Computed values

When ordered Ga₀.₅Al₀.₅N in Cm (Cm atomic arrangement with 56% mixed pairs) is calculated with optB88-vdW (remark: doubtful: it includes the strain energy of another functional's geometry), the energy relative to the Cm order with 50% unlike pairs is -1.408 meV/atom.

We ran DFT-r2SCAN on In₄Ga₄P₅As₃ in P1 (remark: doubtful: it includes the strain energy of another functional's geometry) and found that its energy relative to the Cm order with 50% unlike pairs is -1.940 meV/atom.

When ordered WS₁.₂₅Se₀.₇₅ in Cm (Cm atomic arrangement with 35% mixed pairs) is calculated with MACE-MPA-0+D3(BJ) (machine-learned potential), the energy relative to the Cm order with 50% unlike pairs is 1.331 meV/atom.

We ran r2SCAN+D4 on MgZn₂O₃ in Cm (Cm atomic arrangement with 44% mixed pairs) (remark: doubtful: it includes the strain energy of another functional's geometry) and found that its energy relative to the Cm order with 50% unlike pairs is 7.150 meV/atom.

When In₃P₂As in Cm (Cm atomic arrangement with 39% mixed pairs) is calculated with PBEsol+D3, the energy relative to the Cm order with 50% unlike pairs is 1.737 meV/atom.

When Ga₂AlAs₃ in Cm (Cm atomic arrangement with 44% mixed pairs) is calculated with GFN1-xTB (tight binding), the energy relative to the Cm order with 50% unlike pairs is 2.005 meV/atom.

When ordered Sn₀.₁₈₇₅Si₀.₃₁₂₅Ge₀.₅ in Cm (Cm atomic arrangement with 29% mixed pairs) is calculated with revTPSS (remark: doubtful: it includes the strain energy of another functional's geometry), the energy relative to the Cm order with 50% unlike pairs is 8.101 meV/atom.

When InGa₂N₃ in P3m1 is calculated with GFN1-xTB (tight binding), the energy relative to the Cm order with 50% unlike pairs is 22.69 meV/atom.

We ran PBEsol+D3 on SnSSe in Cm (remark: doubtful: it includes the strain energy of another functional's geometry) and found that its energy relative to the Cm order with 50% unlike pairs is 4.728 meV/atom.

We ran PBE+D3(BJ) on ordered WS₀.₇₅Se₁.₂₅ in Cm (Cm atomic arrangement with 40% mixed pairs) and found that its energy relative to the Cm order with 50% unlike pairs is 2.537 meV/atom.